DFT results

[PBEsol on HSE06 geometries] wurtzite gallium mononitride, lithium–phosphorus defect pair (Li_Ga–P_N), +1 charge state, S = 1/2, symmetry close to C1 (remark: this charge is never the stable one): net spin on all the Ga atoms = 0.14 electrons, net spin on all the Li atoms = 0.02 electrons, net spin on all the N atoms = 0.45 electrons, net spin on all the P atoms = 0.39 electrons